Computed values

Calculations on the reaction Rh(MeCp)* → Rh(cyclo[C(CH2)CHCHCHCH])* + H* on Rh(211) precovered with 5.6 O per nm² (1.07 nm² cell) with harmonic transition-state theory on optB88-vdW//rev-vdW-DF2 (remark: the same calculation in rev-vdW-DF2 missed its lab check on clean surfaces' barriers; the search may have missed a lower arrangement of the layer) yield a lg(k_fwd/s⁻¹) at 200 °C of 3.8, a lg(k_fwd/s⁻¹) at 300 °C of 5.3, a lg(k_fwd/s⁻¹) at 400 °C of 6.3 and a log10 of the reverse rate coefficient in s⁻¹ per surface site at 300 °C, for unit coverages of the reacting species of 4.7.